Calculated properties

GGA-PBEsol gives the band of the rock of SiH2 bonded to I and O (mixed with the twist of SiH2 bonded to I and O; skeletal bend at SiH2 bonded to I and O; one mode per cell) at the reacting site before the step O-SiH2I* + H2O → O-SiH2(OH)* + HI (earlier: SiH2I2 binds at O-H and loses I as HI) on α-cristobalite SiO2(101) surface with 4.9 single silanol groups per nm² (slab model with a cell area of 1.6 nm²) (remark: not checked against measurements) a surface-normal component of the infrared intensity per cell of 2.5 km/mol.